Simulation summary

Crystal & Case & Method & Remark & Result \\
\hline
the aqueous cleavage of the B-N bond of B(NH2)(OH)-NHB(NH2)2 (a cluster model of boron nitride) by water & 3 further explicit waters, in pure water, associative path & ωB97M-V/C-PCM//B3LYP-D4 & this method missed its lab check; in ωB97M-V/SMD it lies below a neighboring minimum, so is no barrier from that side & ΔG‡(TS1) vs. separated reactants (B–O formation, 25 °C) 77.6 kJ mol⁻¹; free energy of the H-transfer transition state TS3 relative to the isolated reactants at 25 °C 42.8 kJ mol⁻¹ \\
the aqueous cleavage of the Ge-O bond of GeF3-OSi(OH)3 (a cluster model of a silicate of Ge) by HF with H3O⁺ & 3 further explicit waters, etchant at 1 mol/L, its parts already together, associative path & ωB97M-V/SMD//B3LYP-D4 & this method missed its lab check; no saddle was found, so a constrained structure stands in for it & activation free energy ΔG‡ from the isolated reactants to TS1 at 25 °C (H transfer with formation of the Ge-F bond) 28.7 kJ mol⁻¹ \\
the aqueous cleavage of the Si-N bond of Si(SiH3)(NH2)2-NHSiH3 (a cluster model of silicon-rich nitride) by HF & 3 further explicit waters, etchant at 1 mol/L, associative path & ωB97M-V/SMD//B3LYP-D4 & this method missed its lab check & ΔG‡(TS1) vs. separated reactants (Si–F formation, 25 °C) 3.8 kJ mol⁻¹ \\
HF2⁻-mediated Si–N bond scission in the SiCN model cluster SiF3-NHCH3 in water & plus 3 explicit H2O, etchant conc. 1 M, proceeding associatively & PBE0-D3(BJ)/SMD//B3LYP-D4 & this method missed its lab check; no saddle was found, so a constrained structure stands in for it; in ωB97M-V/SMD it lies below a neighboring minimum, so is no barrier from that side & ΔG‡(TS1) vs. separated reactants (Si–F formation, 25 °C) 27.4 kJ mol⁻¹ \\
aqueous cleavage of the Si-As bond of SiF3-AsH2 (a cluster model of arsenic-doped silicon) by F⁻ & plus 3 explicit H2O, etchant conc. 1 M, proceeding associatively & LC-ωPBE-D3(BJ)/SMD//B3LYP-D4 & this method missed its lab check; no saddle was found, so a constrained structure stands in for it & ΔG‡(TS1) vs. separated reactants (Si–F formation, 25 °C) 33.3 kJ mol⁻¹ \\
the aqueous oxidation of the Si-Si bond of Si(SiH3)(OH)2-SiH3 (a cluster model of silicon) by HO2⁻ & 1 further explicit water, etchant at 1 mol/L, multistep oxidation & PBE0-D3(BJ)/SMD//B3LYP-D4 & this method missed its lab check; no saddle was found, so a constrained structure stands in for it; with so few waters the separated reactants lie too high, so the etchant seems too reactive & ΔG‡(TS1) vs. separated reactants (Si–O formation, 25 °C) 15.4 kJ mol⁻¹ \\
breaking of the Si-C bond of SiF3-CH=CH2 by the HF2⁻ anion in aqueous solution (cluster model of an as-deposited or plasma-exposed low-k film) & plus 3 explicit H2O, etchant conc. 1 M, proceeding associatively & LC-ωPBE-D3(BJ)/SMD//B3LYP-D4 & this method missed its lab check; no saddle was found, so a constrained structure stands in for it & ΔG‡(TS1) vs. separated reactants (Si–F formation, 25 °C) 33.3 kJ mol⁻¹ \\
Si-C bond rupture in the SiF3-CH2F model cluster by HF2⁻(aq), representing a pristine or plasma-processed low-k film & plus 3 explicit H2O, etchant conc. 1 M, proceeding associatively & ωB97M-V/SMD//B3LYP-D4 & this method missed its lab check; no saddle was found, so a constrained structure stands in for it & activation free energy ΔG‡ from the isolated reactants to TS1 at 25 °C (H transfer with formation of the Si-F bond) 28.9 kJ mol⁻¹ \\